Calculated properties

crystal, symmetry, case, method, remark, result, observed
KLiSe, "Pnma, no. 62", -, WC, -, effective mass of electrons 0.26 mₑ, -
Hf5Ag, "P4/mmm, no. 123", -, r2SCAN, -, density 12.93 g cm⁻³; ⟨dNN⟩ 3.062 angstrom; lattice parameter a 3.164 angstrom; unit-cell parameter c 12.84 angstrom; average Ag-site bond length (12 nearest neighbors) 3.059 angstrom, -
NaAuS2, "C2/m, no. 12", -, r2SCAN, -, effective mass of electrons 0.25 mₑ, -
K2SCl4IBr, "I4, no. 79", -, M06, -, theoretical band gap 2.8 eV, -
Cu2SiS2Te, "Imm2, no. 44", pressure: 16 GPa, revTPSS, -, theoretical band gap 0.7 eV, -
CsLiSO4, "F-43m, no. 216", lattice parameters set to CsLiSeO4 values, HSE06+BSE, -, binding energy Eb of the lowest-energy direct exciton 1.456 eV; index of refraction at 589 nm (excitons included) 1.583, -
RuCuZn2, Fm-3m, -, WC, -, density of states within about 0.2 eV of the Fermi energy 0.298 states/eV per atom; average Fermi velocity 6.233 10⁵ m/s, -
Sc2SeS, P63/mmc, -, PBEsol, -, intrinsic resistivity at 300 K 34 μΩ cm, -
white tin (Sn), -, -1% [001] uniaxial strain, r2SCAN, without LO-TO splitting, maximum zone-center phonon frequency (no LO-TO splitting) 125 cm⁻¹, "Sn (β-Sn, I41/amd): highest zone-centre phonon 126.6 cm⁻¹ (Γ5 mode, zero-pressure value of fit to pressure data, Raman spectroscopy)"
Hf4Mo, "I4/m, no. 87", -, vdW-DF3-opt1, -, theoretical band gap 0.0 eV, -
Ta7Pt, I4/mmm, -0.5% uniaxial strain along [100], EAM (force field), without LO-TO splitting, maximum zone-center phonon frequency (no LO-TO splitting) 159 cm⁻¹, -
HfTaW2C4, Cmmm, -, PBEsol, without LO-TO splitting, maximum zone-center phonon frequency (no LO-TO splitting) 738 cm⁻¹, -
PtCoNi2Si2, "P4mm, no. 99", lattice parameters set to PtPdNi2Si2 values, MVS, -, density of states within about 0.2 eV of the Fermi energy 0.456 states/eV per atom; spin polarization P close to the Fermi level -63.94 %; largest local magnetic moment (spin contribution) 1.288 Bohr magnetons, -
La2SnN, "R-3m, no. 166", -, LDA, -, theoretical band gap 0.0 eV, -
CaPdN, "P4/mmm, no. 123", -, r2SCAN, -, intrinsic resistivity at 300 K 7 μΩ cm, -
MgHfFe4, "F-43m, no. 216", -, r2SCAN, -, density of states within about 0.2 eV of the Fermi energy 0.981 states/eV per atom; spin polarization P close to the Fermi level -62.24 %; largest local magnetic moment (spin contribution) 2.457 Bohr magnetons, -
AgCuPbSiTe4, "I-4, no. 82", -, PBEsol, -, formation enthalpy -0.1 eV/atom, -
Pb4CdTe5, "Immm, no. 71", -, PBEsol, -, softest optical mode frequency at q = 0 (negative if unstable) -36.95 cm⁻¹, -
Sr6SnGeNF, F-43m, -, LDA, -, formation enthalpy -1.3 eV/atom, -
HgZn8, "I4/mmm, no. 139", -, HSE06, -, softest optical mode frequency at q = 0 (negative if unstable) 49.05 cm⁻¹, -
VAl3, "Pm-3m, no. 221", pressure: 12 GPa, GW (G0W0 from PBEsol), -, density of states within about 0.2 eV of the Fermi energy 0.708 states/eV per atom; average Fermi velocity 4.142 10⁵ m/s, -
ZnAl2SnN4, "I-4, no. 82", lattice parameters set to ZnGa2SnN4 values, r2SCAN, -, theoretical smallest direct gap 1.993 eV, -
WNb2CN2, "Amm2, no. 38", -, PET-OMat-S (machine-learned potential), -, formation enthalpy -0.7 eV/atom, -
Mg2V2O7, "C2/m, no. 12", -, LDA, -, reciprocal of the direction-averaged inverse hole effective mass 1.927 mₑ, -